DFT results

the gas-phase abstraction Al(CH3CH(CH3)O)(CH3)2 + Cl → Al(CH3CH(CH3)O)(CH2)(CH3) + HCl | transition-state theory with Eckart tunneling on ωB97M-V//ωB97X-D3(BJ) (remark: overstated, as the saddle lies below the reactants; the pair may be trapped as a complex) | log10 of the reaction probability per collision (100 °C, high-pressure limit): -0.1 | log10 of the reaction probability per collision (200 °C, high-pressure limit): -0.5 | log10 of the reaction probability per collision (300 °C, high-pressure limit): -0.9 | log10 of the reaction probability per collision (400 °C, high-pressure limit): -1.2
gas-phase abstraction Si(CH3)3(N(CH3)2) + Cl → Si(CH2)(CH3)2(N(CH3)2) + HCl | transition-state theory with Eckart tunneling on ωB97M-V//ωB97X-D3(BJ) (remark: overstated, as the saddle lies below the reactants) | log10 of the reaction probability per collision (100 °C, high-pressure limit): -0.8 | log10 of the reaction probability per collision (200 °C, high-pressure limit): -1.3 | log10 of the reaction probability per collision (300 °C, high-pressure limit): -1.5 | log10 of the reaction probability per collision (400 °C, high-pressure limit): -1.7